{"formula": "anatase TiO2", "sg": "I41/amd", "case": "vanadium (V, which isn't a vacancy) on Ti's site, charge +2, spin 1/2, about C1 symmetry, nucleus: Ti with 6 O at 1.88 to 2.23 Å, 2.23 Å from the atom with the most spin", "xc": "DFT-HSE06", "remark": "hardly checked against measurements for such a metal; a lower, rearranged state exists", "⁴⁷Ti Fermi contact term a_iso [MHz]": 2.08, "axial component of the ⁴⁷Ti hyperfine tensor, (A∥ − a_iso)/2 [MHz]": 0.07}